Mn3FeN4 [I-42m] | r2SCAN | elastic shear modulus: 52.0 GPa | Young modulus: 140 GPa | Poisson's ratio σ: 0.35 | ρ: 5.21 g/cc | bulk modulus of elasticity: 154 GPa | universal anisotropy index A^U: 0.70
TaRu₂Rh [P4/mmm, tetragonal] | r2SCAN | elastic shear modulus: 147 GPa | Young modulus: 377 GPa | Poisson's ratio σ: 0.29 | ρ: 13.9 g/cc | bulk modulus of elasticity: 296 GPa | universal anisotropy index A^U: 0.84